Relaxed structures from a DFT study of these cases:
- an O vacancy with added NH near the interface of amorphous HfO2 on monolayer WSe2
- an O vacancy near the interface of amorphous HfO2 on monolayer WSe2

They can include metastable forms and reference structures, such as a clean host or a free molecule. Learned potentials proposed many of the starting structures, and made any amorphous part.

A periodic cell (H9Hf50NO103Se32W16, charge +1, net moment 1 μB), relaxed in r2SCAN+rVV10:
211
Lattice="13.1978 0 0 0 11.4296 0 0 0 20.1295" pbc="T T T"
Se 8.665 0.65 1.528
Se 6.982 3.502 1.521
Se 10.334 3.502 1.538
Se 8.651 6.39 1.523
Se 7.014 9.248 1.549
Se 2.03 0.64 1.607
Se 11.969 0.649 1.574
Se 5.321 0.67 1.599
Se 0.394 3.503 1.571
Se 3.661 3.474 1.593
Se 2.034 6.379 1.585
Se 5.295 6.367 1.558
Se 11.968 6.357 1.559
Se 0.397 9.227 1.583
Se 10.323 9.232 1.555
Se 3.657 9.261 1.602
W 11.947 2.548 3.243
W 5.35 2.59 3.243
W 8.661 2.565 3.183
W 0.395 5.414 3.242
W 3.66 5.389 3.234
W 6.999 5.412 3.175
W 10.296 5.419 3.197
W 5.342 8.305 3.2
W 8.659 8.286 3.207
W 11.949 8.252 3.235
W 7.015 11.142 3.214
W 10.303 11.138 3.221
W 2.014 2.544 3.267
W 2.031 8.278 3.265
W 0.401 11.124 3.277
W 3.681 11.13 3.282
Se 5.343 6.371 4.821
Se 8.638 6.365 4.847
Se 5.381 0.68 4.913
Se 8.661 0.675 4.863
Se 11.931 0.654 4.924
Se 0.37 3.518 4.924
Se 3.674 3.504 4.914
Se 7.037 3.534 4.856
Se 10.28 3.523 4.877
Se 2.026 6.363 4.91
Se 11.925 6.353 4.906
Se 0.379 9.21 4.936
Se 3.709 9.212 4.928
Se 7.004 9.232 4.877
Se 10.296 9.227 4.894
Se 2.035 0.648 4.958
H 5.752 6.735 7.073
O 5.41 3.451 7.24
H 2.736 5.612 7.339
H 8.399 0.897 7.405
H 8.51 6.986 7.361
H 0.367 0.372 7.55
O 3.508 6.078 7.687
O 0.141 10.864 7.683
O 0.944 2.108 7.757
O 11.008 2.517 7.824
O 6.101 6.343 7.885
O 8.409 7.708 7.996
Hf 5.914 1.742 8.09
O 3.987 0.953 8.223
O 2.841 9.387 8.161
N 8.051 1.322 8.271
O 13.124 5.072 8.46
O 1.048 7.691 8.541
Hf 12.701 3.201 8.632
Hf 4.99 4.725 8.721
O 11.944 8.658 8.909
O 10.693 6.406 9.034
O 5.998 11.182 8.996
Hf 2.392 1.9 9.076
O 3.177 3.804 9.137
Hf 2.997 7.54 9.117
Hf 0.652 9.67 9.112
Hf 10.018 8.274 9.32
O 5.013 8.538 9.337
Hf 4.058 10.49 9.286
Hf 9.938 2.033 9.357
Hf 6.835 7.485 9.485
O 8.794 3.767 9.608
Hf 12.747 6.708 9.561
O 5.828 2.903 9.685
O 9.897 11.188 9.744
O 8.108 9.197 9.839
O 2.09 11.405 9.782
Hf 7.825 11.222 9.859
O 0.853 2.934 10.239
O 6.496 5.473 10.169
O 4.081 6.051 10.212
O 11.756 1.352 10.302
O 11.34 3.678 10.331
Hf 9.939 5.199 10.607
O 1.637 6.253 10.603
O 2.273 9.044 10.6
O 8.796 7.034 10.73
O 13.075 10.59 10.926
O 8.355 1.472 11.016
Hf 7.308 3.36 11.013
Hf 2.359 4.376 11.004
O 3.185 2.092 11.107
O 13.129 8.044 11.192
O 10.496 8.972 11.228
O 11.586 6.088 11.405
O 4.247 10.77 11.363
Hf 11.181 11.105 11.363
O 6.389 7.843 11.578
O 7.06 10.498 11.685
Hf 12.64 2.659 11.819
Hf 1.724 11.027 11.83
Hf 5.225 6.073 11.897
O 8.867 4.346 12.122
Hf 1.72 7.757 12.129
Hf 8.445 8.75 12.073
O 6.294 1.928 12.293
Hf 4.391 1.304 12.432
O 0.881 4.251 12.393
O 3.761 4.68 12.39
O 3.819 7.807 12.446
O 6.344 4.464 12.518
Hf 5.268 9.376 12.589
O 0.771 1.26 12.662
Hf 11.699 7.67 12.662
O 11.268 1.241 12.765
O 9.368 10.677 12.876
Hf 7.631 0.524 13.118
O 1.374 9.521 13.159
O 2.956 0.181 13.377
O 11.789 3.719 13.36
O 9.737 8.061 13.515
O 0.444 7.12 13.613
O 5.601 11.305 13.609
O 7.138 8.939 13.703
O 11.905 9.554 13.658
O 8.565 2.25 13.78
Hf 7.851 4.224 13.932
O 3.689 2.49 13.993
Hf 0.044 5.063 14.146
O 7.981 6.228 14.092
O 5.216 6.311 14.062
O 11.445 6.208 14.162
Hf 10.535 2.405 14.261
Hf 4.267 4.371 14.439
Hf 1.875 1.544 14.472
O 2.66 5.607 14.599
O 4.779 9.008 14.614
Hf 10.226 10.043 14.783
O 0.697 3.147 14.856
Hf 0.338 9.423 15.046
O 6.232 3.88 15.072
O 9.605 4.264 15.149
Hf 6.628 7.533 15.073
O 7.697 11.347 15.102
Hf 9.751 6.501 15.158
O 10.198 0.662 15.323
Hf 3.479 7.302 15.264
Hf 5.621 10.736 15.544
O 1.217 11.251 15.451
O 2.039 8.604 15.795
O 10.161 8.358 15.943
O 11.927 10.321 16.027
O 11.509 2.599 16.114
O 13.147 5.2 16.175
O 7.941 6.852 16.433
O 5.181 7.114 16.405
O 2.292 2.082 16.491
O 4.22 3.999 16.541
O 6.065 1.142 16.625
O 6.669 9.345 16.576
O 4.011 11.065 16.811
Hf 8.314 0.778 16.921
O 8.131 2.862 16.872
Hf 0.241 3.228 16.913
O 12.868 8.025 16.864
Hf 6.194 3.389 17.063
O 10.194 5.848 17.11
O 2.939 6.594 17.09
Hf 11.4 0.581 17.152
O 9.611 10.6 17.186
Hf 10.095 3.727 17.265
Hf 1.944 0.15 17.416
O 0.088 1.192 17.615
Hf 1.671 8.014 17.848
Hf 10.816 8.907 17.797
Hf 12.366 6.13 17.925
O 9.966 1.691 18.006
O 6.451 5.134 18.044
Hf 3.214 3.115 18.091
O 11.896 4.105 18.186
Hf 4.737 6.476 18.221
Hf 8.171 6.428 18.307
O 1.389 9.96 18.345
Hf 5.087 0.497 18.404
O 1.421 3.768 18.393
O 7.309 0.053 18.523
Hf 7.093 9.427 18.517
O 8.87 8.365 18.609
O 5.233 2.572 18.662
O 11.754 10.544 18.715
O 3.12 1.124 18.799
O 8.999 4.567 18.937
O 0.799 6.622 18.91
O 6.458 7.497 18.905
O 3.607 8.083 18.945
H 12.706 10.414 18.898
O 11.269 7.417 18.969
H 4.119 8.916 19.147
O 3.625 4.976 19.156
H 2.699 5.289 19.216
O 5.277 10.092 19.177
H 8.429 3.968 19.437

A periodic cell (H9Hf50NO103Se32W16, charge -1, net moment 1 μB), relaxed in r2SCAN+rVV10:
211
Lattice="13.1978 0 0 0 11.4296 0 0 0 20.1295" pbc="T T T"
Se 6.979 3.526 1.548
Se 2.017 0.664 1.638
Se 5.322 0.695 1.618
Se 8.666 0.675 1.568
Se 11.956 0.68 1.615
Se 0.387 3.529 1.601
Se 3.653 3.5 1.616
Se 10.325 3.526 1.569
Se 2.019 6.404 1.609
Se 5.292 6.396 1.57
Se 8.652 6.42 1.552
Se 11.96 6.394 1.593
Se 0.386 9.254 1.616
Se 3.65 9.292 1.624
Se 7.013 9.278 1.581
Se 10.316 9.264 1.603
W 8.652 2.59 3.217
W 3.657 5.426 3.248
W 6.991 5.443 3.194
W 10.297 5.439 3.226
W 5.331 8.326 3.221
W 8.647 8.312 3.246
W 7.013 11.177 3.249
W 2.016 2.57 3.293
W 5.34 2.607 3.263
W 11.938 2.586 3.276
W 0.377 5.436 3.27
W 2.034 8.305 3.286
W 11.946 8.287 3.278
W 0.382 11.147 3.309
W 3.68 11.166 3.303
W 10.297 11.171 3.272
Se 5.334 6.398 4.838
Se 5.373 0.711 4.943
Se 8.647 0.711 4.92
Se 3.67 3.537 4.931
Se 7.024 3.565 4.874
Se 10.27 3.551 4.909
Se 2.021 6.388 4.926
Se 8.63 6.381 4.87
Se 11.92 6.375 4.939
Se 3.706 9.243 4.945
Se 6.986 9.26 4.904
Se 10.285 9.255 4.929
Se 2.031 0.673 4.98
Se 11.93 0.692 4.962
Se 0.372 3.546 4.953
Se 0.387 9.235 4.967
H 5.672 6.713 7.069
H 10.123 9.248 7.164
O 5.432 3.419 7.256
H 2.663 5.578 7.396
H 8.478 6.795 7.416
H 0.335 0.365 7.583
O 3.452 6.048 7.702
O 0.107 10.857 7.723
O 0.899 2.087 7.784
O 10.987 2.599 7.779
O 6.024 6.327 7.883
O 8.369 7.535 8.025
Hf 5.96 1.684 8.105
O 3.949 0.918 8.245
O 2.795 9.37 8.174
N 7.956 1.31 8.358
O 13.151 5.077 8.444
O 1.037 7.673 8.56
Hf 12.668 3.217 8.656
Hf 4.976 4.674 8.71
O 11.96 8.635 8.927
O 10.691 6.406 9.018
O 5.942 11.128 9.017
Hf 2.371 1.885 9.071
O 3.142 3.787 9.122
Hf 2.985 7.512 9.127
Hf 0.639 9.649 9.134
Hf 9.8 1.956 9.165
Hf 10.004 8.294 9.248
O 4.959 8.497 9.348
Hf 4.013 10.476 9.3
Hf 6.808 7.455 9.472
O 8.834 3.731 9.603
Hf 12.731 6.69 9.571
O 5.786 2.916 9.713
O 9.88 11.136 9.67
O 8.075 9.161 9.776
Hf 7.803 11.214 9.802
O 2.056 11.4 9.818
O 6.49 5.472 10.153
O 4.046 5.99 10.236
O 11.655 1.418 10.256
O 0.855 2.917 10.257
O 11.471 3.821 10.372
Hf 9.944 5.202 10.597
O 1.623 6.252 10.625
O 2.266 9.05 10.616
O 8.788 7.024 10.74
O 13.015 10.627 10.937
Hf 7.326 3.272 10.978
Hf 2.364 4.366 10.999
O 8.409 1.399 11.088
O 3.181 2.092 11.115
O 13.13 8.066 11.193
O 10.473 8.988 11.2
Hf 11.112 11.16 11.308
O 11.546 6.15 11.418
O 4.264 10.759 11.373
O 6.373 7.817 11.575
O 7.075 10.454 11.677
Hf 12.603 2.7 11.796
Hf 1.659 11.044 11.848
Hf 5.235 6.031 11.88
Hf 8.448 8.731 12.032
O 8.878 4.311 12.104
Hf 1.718 7.763 12.133
O 6.293 1.881 12.261
Hf 4.384 1.276 12.417
O 0.877 4.27 12.393
O 3.765 4.648 12.403
O 6.359 4.415 12.479
O 3.807 7.792 12.467
Hf 5.278 9.359 12.576
O 0.752 1.279 12.684
O 11.255 1.275 12.744
Hf 11.692 7.708 12.656
O 9.389 10.681 12.873
Hf 7.648 0.502 13.083
O 1.348 9.526 13.169
O 2.939 0.175 13.371
O 11.788 3.737 13.376
O 9.733 8.074 13.511
O 0.448 7.129 13.621
O 5.613 11.286 13.606
O 7.148 8.919 13.694
O 11.902 9.555 13.699
O 8.55 2.238 13.804
Hf 7.851 4.216 13.897
O 3.7 2.466 14.002
O 5.23 6.285 14.049
Hf 0.045 5.074 14.138
O 7.987 6.219 14.071
O 11.45 6.229 14.163
Hf 10.53 2.408 14.251
Hf 4.263 4.355 14.435
Hf 1.873 1.544 14.466
O 2.665 5.6 14.601
O 4.797 8.993 14.614
Hf 10.21 10.043 14.779
O 0.714 3.163 14.86
O 6.235 3.877 15.058
O 9.605 4.267 15.139
Hf 9.752 6.502 15.143
Hf 6.634 7.518 15.053
Hf 0.329 9.413 15.064
O 7.724 11.319 15.094
Hf 3.49 7.298 15.246
O 10.22 0.665 15.318
Hf 5.642 10.724 15.535
O 1.208 11.253 15.456
O 2.058 8.605 15.785
O 10.152 8.357 15.943
O 11.516 2.606 16.107
O 11.916 10.308 16.061
O 13.152 5.207 16.173
O 7.943 6.839 16.421
O 5.188 7.101 16.392
O 2.293 2.084 16.494
O 4.222 3.99 16.54
O 6.08 1.138 16.605
O 6.679 9.336 16.581
O 12.89 8.025 16.839
O 4.021 11.069 16.797
Hf 8.316 0.782 16.904
O 8.136 2.867 16.868
Hf 0.249 3.235 16.906
Hf 11.405 0.59 17.15
Hf 6.201 3.393 17.05
O 10.199 5.85 17.099
O 2.95 6.593 17.081
O 9.605 10.609 17.186
Hf 10.099 3.733 17.253
Hf 1.95 0.152 17.41
O 0.091 1.198 17.616
Hf 1.686 8.013 17.837
Hf 10.821 8.924 17.785
Hf 12.371 6.136 17.914
O 9.969 1.699 17.996
O 6.455 5.135 18.035
Hf 3.221 3.115 18.094
O 11.9 4.112 18.178
Hf 4.745 6.479 18.215
Hf 8.176 6.433 18.299
O 1.399 9.958 18.329
Hf 5.096 0.496 18.392
O 1.429 3.775 18.387
O 7.312 0.061 18.511
Hf 7.103 9.433 18.521
O 5.244 2.569 18.646
O 8.878 8.365 18.596
O 11.734 10.565 18.73
O 3.13 1.122 18.793
O 9.008 4.577 18.928
O 0.806 6.623 18.891
O 11.284 7.434 18.946
O 6.466 7.5 18.893
O 3.615 8.087 18.934
H 12.676 10.443 18.95
O 3.64 4.976 19.148
H 2.718 5.291 19.237
H 4.123 8.917 19.154
O 5.283 10.094 19.162
H 8.463 3.985 19.463

A periodic cell (H9Hf50NO103Se32W16), relaxed in r2SCAN+rVV10:
211
Lattice="13.1978 0 0 0 11.4296 0 0 0 20.1295" pbc="T T T"
Se 8.698 6.423 1.547
Se 2.073 0.682 1.631
Se 5.38 0.714 1.619
Se 8.71 0.71 1.552
Se 12.02 0.715 1.591
Se 3.713 3.518 1.615
Se 7.026 3.544 1.557
Se 0.451 3.55 1.597
Se 10.377 3.55 1.576
Se 2.082 6.414 1.613
Se 5.345 6.403 1.578
Se 12.03 6.389 1.588
Se 0.46 9.27 1.591
Se 3.71 9.302 1.609
Se 7.053 9.292 1.57
Se 10.371 9.28 1.651
W 8.697 2.609 3.223
W 7.048 5.455 3.206
W 10.353 5.468 3.23
W 5.383 8.344 3.217
W 8.643 8.293 3.243
W 7.075 11.19 3.246
W 2.075 2.587 3.289
W 5.392 2.624 3.269
W 12.006 2.606 3.273
W 0.439 5.447 3.277
W 3.712 5.438 3.256
W 2.096 8.326 3.277
W 12.073 8.267 3.264
W 0.432 11.161 3.295
W 3.736 11.175 3.291
W 10.356 11.267 3.257
Se 5.384 6.417 4.843
Se 10.365 9.28 4.77
Se 5.422 0.718 4.936
Se 8.694 0.74 4.927
Se 3.723 3.549 4.937
Se 7.067 3.578 4.891
Se 10.329 3.572 4.906
Se 2.083 6.413 4.928
Se 8.681 6.383 4.886
Se 3.762 9.262 4.933
Se 7.022 9.279 4.911
Se 2.086 0.683 4.969
Se 12.001 0.726 4.962
Se 0.438 3.558 4.957
Se 11.988 6.381 4.95
Se 0.468 9.257 4.969
H 10.425 9.292 6.256
H 5.724 6.678 7.052
O 5.429 3.397 7.288
H 2.63 5.355 7.431
H 8.499 6.911 7.4
O 3.419 5.872 7.649
H 0.218 0.225 7.652
O 0.84 2.028 7.807
O 10.958 2.595 7.786
O 13.138 10.732 7.787
O 5.998 6.327 7.911
O 3.187 9.22 7.901
O 8.377 7.659 8.001
Hf 5.917 1.652 8.142
O 3.919 0.877 8.22
N 7.911 1.228 8.328
O 13.162 5.029 8.37
O 1.014 7.702 8.514
Hf 12.633 3.176 8.687
Hf 4.952 4.647 8.738
Hf 3.002 7.522 8.919
O 11.841 8.548 8.877
O 10.623 6.291 8.983
Hf 2.336 1.815 9.062
Hf 9.732 1.895 9.12
O 5.889 11.137 9.128
O 3.169 3.68 9.231
Hf 0.451 9.591 9.292
Hf 3.984 10.404 9.277
Hf 9.949 8.166 9.385
Hf 12.715 6.613 9.509
Hf 6.784 7.461 9.505
O 5.043 8.472 9.464
O 8.85 3.683 9.638
O 9.861 11.147 9.685
O 1.982 11.271 9.685
O 5.781 2.883 9.751
Hf 7.772 11.182 9.844
O 8.069 9.134 9.86
O 6.415 5.47 10.165
O 3.922 6.002 10.214
O 11.56 1.519 10.286
O 0.857 2.894 10.283
O 11.6 3.96 10.428
O 2.356 8.953 10.376
Hf 9.965 5.154 10.622
O 1.431 6.207 10.646
O 8.812 6.986 10.793
Hf 7.315 3.255 11.02
Hf 2.279 4.428 10.985
O 12.991 10.767 10.973
O 8.378 1.377 11.088
O 3.029 1.702 11.129
O 13.133 8.211 11.062
O 10.45 9.025 11.24
O 11.535 6.289 11.346
O 4.195 10.682 11.406
Hf 11.062 11.216 11.357
O 6.395 7.773 11.643
O 7.056 10.441 11.722
Hf 12.593 2.758 11.849
Hf 1.71 11.297 11.785
Hf 5.166 6.029 11.858
Hf 1.725 7.832 11.998
O 8.879 4.287 12.125
Hf 8.422 8.733 12.105
O 6.296 1.889 12.3
O 0.869 4.26 12.447
O 3.728 4.609 12.369
O 3.771 7.782 12.443
Hf 4.406 1.227 12.454
O 6.343 4.435 12.491
Hf 11.703 7.772 12.639
Hf 5.248 9.333 12.575
O 11.248 1.321 12.774
O 0.744 1.362 12.753
O 9.372 10.704 12.909
O 1.407 9.646 13.006
Hf 7.643 0.501 13.128
O 2.941 0.221 13.426
O 11.794 3.782 13.435
O 0.471 7.189 13.498
O 9.759 8.113 13.553
O 11.911 9.649 13.591
O 5.593 11.275 13.612
O 8.529 2.25 13.828
O 7.125 8.932 13.751
Hf 7.838 4.24 13.911
O 3.744 2.499 13.99
O 5.188 6.29 14.022
O 8.001 6.243 14.074
Hf 0.076 5.137 14.193
O 11.481 6.287 14.155
Hf 10.512 2.442 14.283
Hf 4.262 4.39 14.441
Hf 1.919 1.646 14.499
O 2.617 5.6 14.592
O 4.724 8.997 14.609
Hf 0.427 9.622 14.836
Hf 10.253 10.047 14.817
O 0.732 3.237 14.924
O 6.228 3.912 15.078
Hf 6.606 7.501 15.063
O 7.688 11.314 15.123
O 9.596 4.283 15.152
Hf 9.774 6.513 15.163
Hf 3.408 7.316 15.234
O 10.187 0.681 15.331
O 1.282 11.333 15.435
Hf 5.614 10.713 15.547
O 1.871 8.558 15.742
O 12.016 10.366 15.947
O 10.2 8.351 15.977
O 11.505 2.606 16.125
O 13.09 5.246 16.246
O 7.931 6.853 16.423
O 5.122 7.069 16.36
O 2.325 2.102 16.516
O 6.055 1.136 16.619
O 4.211 4.026 16.553
O 6.616 9.304 16.585
O 4.006 11.057 16.82
Hf 8.333 0.76 16.911
O 8.128 2.845 16.883
Hf 0.213 3.262 16.947
Hf 11.415 0.558 17.142
Hf 6.192 3.39 17.055
O 10.163 5.835 17.129
O 2.872 6.635 17.068
O 12.714 7.975 17.134
O 9.674 10.574 17.142
Hf 10.075 3.714 17.281
Hf 1.953 0.167 17.43
O 0.099 1.196 17.609
Hf 1.566 8 17.85
Hf 10.822 8.836 17.861
O 9.972 1.664 18.003
O 6.441 5.136 18.029
Hf 3.213 3.131 18.11
Hf 12.314 6.103 18.082
O 11.859 4.059 18.24
Hf 4.697 6.484 18.194
Hf 8.162 6.421 18.299
O 1.383 9.96 18.326
Hf 5.09 0.504 18.4
O 1.41 3.762 18.425
O 7.323 0.022 18.498
Hf 7.043 9.404 18.526
O 8.821 8.369 18.611
O 5.232 2.579 18.661
O 11.776 10.505 18.696
O 3.125 1.13 18.811
O 6.414 7.48 18.896
O 3.561 8.077 18.929
H 12.734 10.379 18.855
O 8.972 4.556 18.952
O 0.8 6.593 18.992
O 11.114 7.317 19.098
O 3.599 5.003 19.154
H 2.674 5.317 19.241
H 4.05 8.907 19.16
O 5.258 10.114 19.198
H 8.398 3.966 19.458

A periodic cell (H9Hf50NO103Se32W16, charge -2), relaxed in r2SCAN+rVV10:
211
Lattice="13.1978 0 0 0 11.4296 0 0 0 20.1295" pbc="T T T"
Se 8.685 0.643 1.542
Se 7.002 3.492 1.533
Se 10.347 3.489 1.543
Se 8.671 6.385 1.523
Se 10.339 9.232 1.546
Se 2.046 0.634 1.618
Se 11.983 0.649 1.584
Se 5.344 0.666 1.602
Se 0.414 3.493 1.577
Se 3.679 3.47 1.601
Se 2.049 6.37 1.589
Se 5.316 6.362 1.554
Se 11.985 6.35 1.557
Se 0.42 9.224 1.581
Se 7.032 9.249 1.557
Se 3.678 9.262 1.609
W 5.365 2.575 3.248
W 8.679 2.554 3.195
W 11.961 2.551 3.248
W 0.402 5.402 3.241
W 3.683 5.395 3.233
W 7.017 5.412 3.176
W 10.32 5.404 3.194
W 5.358 8.292 3.203
W 8.683 8.284 3.204
W 11.964 8.257 3.223
W 7.037 11.146 3.228
W 10.323 11.125 3.23
W 2.04 2.538 3.274
W 2.057 8.272 3.262
W 0.406 11.114 3.279
W 3.705 11.135 3.288
Se 5.363 6.365 4.825
Se 8.662 6.363 4.843
Se 11.946 0.65 4.929
Se 5.401 0.677 4.927
Se 8.682 0.666 4.895
Se 0.39 3.514 4.928
Se 3.693 3.505 4.916
Se 7.054 3.531 4.857
Se 10.296 3.519 4.883
Se 2.041 6.356 4.904
Se 11.94 6.355 4.899
Se 0.395 9.199 4.931
Se 3.729 9.208 4.927
Se 7.026 9.223 4.877
Se 10.32 9.215 4.889
Se 2.048 0.639 4.96
H 5.587 6.766 7.101
O 5.451 3.439 7.259
H 2.611 5.591 7.434
H 8.476 6.624 7.531
H 0.355 0.389 7.562
O 3.417 6.052 7.71
H 9.743 9.498 7.673
O 0.146 10.875 7.687
O 0.904 2.111 7.788
O 10.991 2.584 7.809
O 5.954 6.364 7.898
Hf 5.982 1.703 8.116
O 8.355 7.378 8.116
O 3.956 0.943 8.246
O 2.798 9.388 8.174
N 7.97 1.355 8.404
O 13.139 5.096 8.458
O 1.048 7.681 8.563
Hf 12.669 3.237 8.664
Hf 4.957 4.685 8.709
O 11.998 8.654 8.934
O 10.692 6.434 9.014
O 5.957 11.134 8.986
Hf 2.375 1.896 9.074
O 3.129 3.804 9.128
Hf 2.985 7.53 9.138
Hf 0.647 9.668 9.108
Hf 9.832 1.994 9.24
Hf 10.005 8.389 9.157
Hf 4.028 10.492 9.29
O 4.947 8.523 9.363
Hf 6.804 7.448 9.493
O 8.809 3.769 9.604
Hf 12.704 6.728 9.572
O 5.757 2.92 9.724
O 8.059 9.148 9.804
Hf 7.822 11.217 9.79
O 9.882 11.199 9.778
O 2.065 11.412 9.808
O 6.468 5.464 10.152
O 4.035 6.007 10.243
O 11.7 1.409 10.3
O 0.848 2.944 10.264
O 11.411 3.789 10.362
Hf 9.912 5.257 10.576
O 1.621 6.27 10.64
O 2.255 9.059 10.627
O 8.734 6.997 10.835
O 13.039 10.618 10.931
Hf 7.311 3.296 10.973
Hf 2.349 4.387 11.001
O 8.37 1.429 11.115
O 3.169 2.099 11.118
O 13.111 8.064 11.217
O 10.464 9.007 11.205
O 11.543 6.135 11.421
O 4.262 10.777 11.367
Hf 11.136 11.143 11.36
O 6.333 7.827 11.587
O 7.071 10.473 11.67
Hf 12.591 2.707 11.799
Hf 1.668 11.046 11.832
Hf 5.22 6.042 11.886
Hf 8.448 8.73 12.017
O 8.874 4.3 12.108
Hf 1.699 7.772 12.143
O 6.276 1.921 12.298
Hf 4.378 1.289 12.417
O 0.865 4.292 12.4
O 3.755 4.651 12.405
O 6.352 4.443 12.486
O 3.783 7.803 12.498
Hf 11.664 7.712 12.645
Hf 5.269 9.37 12.575
O 0.751 1.287 12.674
O 11.262 1.276 12.779
O 9.388 10.706 12.893
Hf 7.641 0.52 13.072
O 1.341 9.543 13.172
O 2.938 0.18 13.371
O 11.775 3.746 13.383
O 9.725 8.097 13.529
O 0.433 7.155 13.65
O 5.609 11.296 13.604
O 7.138 8.929 13.688
O 11.891 9.578 13.677
O 8.547 2.242 13.834
Hf 7.855 4.223 13.887
O 3.688 2.474 14.004
Hf 0.028 5.085 14.137
O 7.986 6.227 14.077
O 5.225 6.295 14.053
O 11.435 6.236 14.161
Hf 10.524 2.414 14.263
Hf 4.263 4.36 14.432
Hf 1.862 1.548 14.454
O 2.666 5.605 14.602
O 4.794 9.006 14.616
Hf 10.202 10.049 14.773
O 0.706 3.171 14.858
Hf 6.633 7.529 15.049
Hf 0.323 9.413 15.046
O 6.234 3.883 15.057
O 7.719 11.321 15.097
O 9.601 4.278 15.153
Hf 9.745 6.512 15.15
Hf 3.489 7.308 15.233
O 10.198 0.672 15.345
Hf 5.649 10.731 15.529
O 1.202 11.258 15.45
O 2.052 8.613 15.78
O 10.148 8.367 15.949
O 11.911 10.317 16.048
O 11.515 2.609 16.113
O 13.142 5.212 16.174
O 7.937 6.849 16.423
O 5.183 7.113 16.387
O 2.285 2.091 16.489
O 4.22 3.995 16.538
O 6.077 1.149 16.6
O 6.683 9.339 16.577
O 12.882 8.03 16.842
O 4.022 11.077 16.79
Hf 8.32 0.788 16.897
O 8.136 2.87 16.877
Hf 0.247 3.238 16.902
Hf 6.199 3.395 17.044
O 10.192 5.86 17.11
O 2.946 6.6 17.072
Hf 11.403 0.59 17.158
O 9.603 10.614 17.218
Hf 10.097 3.739 17.258
Hf 1.952 0.156 17.398
O 0.092 1.203 17.616
Hf 1.683 8.019 17.827
Hf 10.82 8.927 17.787
Hf 12.37 6.141 17.918
O 9.973 1.707 18.005
O 6.45 5.139 18.031
Hf 3.218 3.118 18.088
O 11.899 4.117 18.182
Hf 4.741 6.485 18.205
Hf 8.171 6.434 18.299
O 1.399 9.964 18.323
Hf 5.097 0.5 18.386
O 1.427 3.782 18.382
O 7.305 0.067 18.504
Hf 7.107 9.439 18.517
O 5.241 2.574 18.642
O 8.876 8.362 18.6
O 11.756 10.56 18.723
O 3.128 1.126 18.785
O 9.001 4.576 18.928
O 0.81 6.628 18.887
O 6.46 7.506 18.885
O 3.613 8.093 18.923
H 12.703 10.433 18.922
O 11.287 7.44 18.952
O 3.637 4.981 19.14
H 4.124 8.923 19.139
O 5.281 10.095 19.149
H 2.714 5.295 19.227
H 8.455 3.982 19.461
